Computed values

We ran PBEsol on NaCaCdAs (space group F-43m) and found that its longitudinal wave speed c_L in a polycrystal is 3.936 km s⁻¹, its polycrystalline transverse sound velocity is 2.259 km s⁻¹ and its Debye temperature from elastic constants is 260.8 K.

We ran PBEsol on Zn3InAlSe3S3 (space group P1) and found that its longitudinal wave speed c_L in a polycrystal is 4.143 km s⁻¹, its polycrystalline transverse sound velocity is 2.297 km s⁻¹ and its Debye temperature from elastic constants is 269.3 K.

When AlIn2B2As5 (space group Cm) is calculated with PET-MAD-S 1.6 (machine-learned potential), the longitudinal wave speed c_L in a polycrystal is 5.178 km s⁻¹, the polycrystalline transverse sound velocity is 2.993 km s⁻¹ and the Debye temperature from elastic constants is 361.1 K.

We ran HSE06 on HfFeIrTl (space group F-43m) and found that its longitudinal wave speed c_L in a polycrystal is 4.538 km s⁻¹, its polycrystalline transverse sound velocity is 2.523 km s⁻¹ and its Debye temperature from elastic constants is 329.4 K.

When MoCuAl2 (space group P4/mmm) is calculated with PBEsol, the longitudinal wave speed c_L in a polycrystal is 6.451 km s⁻¹, the polycrystalline transverse sound velocity is 3.503 km s⁻¹ and the Debye temperature from elastic constants is 485.2 K.

We ran PBEsol on Ta3Ag2Au (space group C2/m) and found that its longitudinal wave speed c_L in a polycrystal is 4.228 km s⁻¹, its polycrystalline transverse sound velocity is 2.046 km s⁻¹ and its Debye temperature from elastic constants is 266.8 K.

When MgY3S (space group Pm-3m) is calculated with MACE-MPA-0 (machine-learned potential), the longitudinal wave speed c_L in a polycrystal is 5.144 km s⁻¹, the polycrystalline transverse sound velocity is 2.809 km s⁻¹ and the Debye temperature from elastic constants is 305.9 K.

We ran PBEsol on MgCd2ZnTe4 (space group Pmm2) and found that its longitudinal wave speed c_L in a polycrystal is 3.416 km s⁻¹, its polycrystalline transverse sound velocity is 1.689 km s⁻¹ and its Debye temperature from elastic constants is 177.2 K.

When Ba2TiPbO6 (space group Fm-3m) is calculated with MACE-MPA-0 (machine-learned potential), the longitudinal wave speed c_L in a polycrystal is 5.662 km s⁻¹, the polycrystalline transverse sound velocity is 3.197 km s⁻¹ and the Debye temperature from elastic constants is 432.9 K.

When Mn2FeZn (space group P4/mmm) is calculated with r2SCAN (remark: doubtful: it relaxed to a cell whose proportions differ from the given one's by over 8%), the longitudinal wave speed c_L in a polycrystal is 5.620 km s⁻¹, the polycrystalline transverse sound velocity is 3.278 km s⁻¹ and the Debye temperature from elastic constants is 453.2 K.

When La3LuCo4Si4 (space group I4mm) is calculated with PBEsol (remark: doubtful: it relaxed to a cell whose proportions differ from the given one's by over 8%), the longitudinal wave speed c_L in a polycrystal is 4.059 km s⁻¹, the polycrystalline transverse sound velocity is 2.263 km s⁻¹ and the Debye temperature from elastic constants is 284.6 K.

When V5MoNi2 (space group P-4m2) is calculated with PBEsol, the longitudinal wave speed c_L in a polycrystal is 6.836 km s⁻¹, the polycrystalline transverse sound velocity is 3.625 km s⁻¹ and the Debye temperature from elastic constants is 518.6 K.

We ran PBEsol on MnNi5 (space group Cmmm) and found that its longitudinal wave speed c_L in a polycrystal is 6.221 km s⁻¹, its polycrystalline transverse sound velocity is 3.419 km s⁻¹ and its Debye temperature from elastic constants is 515.7 K.

When Ga4Al3As7 (space group R3m) is calculated with PBEsol, the longitudinal wave speed c_L in a polycrystal is 5.228 km s⁻¹, the polycrystalline transverse sound velocity is 3.003 km s⁻¹ and the Debye temperature from elastic constants is 350.6 K.

We ran PBEsol on NaAgSe (space group F-43m) and found that its longitudinal wave speed c_L in a polycrystal is 3.634 km s⁻¹, its polycrystalline transverse sound velocity is 1.862 km s⁻¹ and its Debye temperature from elastic constants is 221.4 K.

We ran PBEsol on Ni5Ge (space group C2/m) and found that its longitudinal wave speed c_L in a polycrystal is 5.865 km s⁻¹, its polycrystalline transverse sound velocity is 2.845 km s⁻¹ and its Debye temperature from elastic constants is 431.3 K.

We ran PBEsol on PbB2Se3S (space group C2) and found that its longitudinal wave speed c_L in a polycrystal is 3.732 km s⁻¹, its polycrystalline transverse sound velocity is 2.070 km s⁻¹ and its Debye temperature from elastic constants is 249.5 K.

We ran LDA on Sr4SbPBr2 (space group I-4m2) and found that its longitudinal wave speed c_L in a polycrystal is 3.757 km s⁻¹, its polycrystalline transverse sound velocity is 2.183 km s⁻¹ and its Debye temperature from elastic constants is 229.0 K.

Experiment gives RbCl (Fm-3m) a longitudinal speed of sound of 3.07 km/s (rock salt, 298 K, Hill average from single-crystal stiffnesses, ultrasonic pulse), a transverse speed of sound of 1.662 km/s (rock salt, 300 K, Hill average from single-crystal stiffnesses, ultrasonic pulse) and a Debye temperature of 168 K (298 K, from elastic constants, sound velocities). When rock-salt RbCl (space group Fm-3m) is calculated with PET-OMAD-S (machine-learned potential), the longitudinal wave speed c_L in a polycrystal is 3.100 km s⁻¹, the polycrystalline transverse sound velocity is 1.713 km s⁻¹ and the Debye temperature from elastic constants is 173.7 K.

We ran PBEsol on Ba3PtAu2As3 (space group R32) and found that its longitudinal wave speed c_L in a polycrystal is 3.513 km s⁻¹, its polycrystalline transverse sound velocity is 1.925 km s⁻¹ and its Debye temperature from elastic constants is 215.2 K.

We ran PBEsol on BaSr3Mg2P4 (space group Cm) and found that its longitudinal wave speed c_L in a polycrystal is 4.811 km s⁻¹, its polycrystalline transverse sound velocity is 2.785 km s⁻¹ and its Debye temperature from elastic constants is 306.8 K.

When Cu3Si2 (space group C2/m) is calculated with r2SCAN, the longitudinal wave speed c_L in a polycrystal is 5.528 km s⁻¹, the polycrystalline transverse sound velocity is 2.760 km s⁻¹ and the Debye temperature from elastic constants is 398.5 K.

We ran PBEsol on W2IrCuAl2 (space group F222) and found that its longitudinal wave speed c_L in a polycrystal is 5.006 km s⁻¹, its polycrystalline transverse sound velocity is 2.346 km s⁻¹ and its Debye temperature from elastic constants is 320.4 K.

When SrPb3S4 (space group Pm-3m) is calculated with r2SCAN, the longitudinal wave speed c_L in a polycrystal is 3.906 km s⁻¹, the polycrystalline transverse sound velocity is 2.204 km s⁻¹ and the Debye temperature from elastic constants is 243.7 K.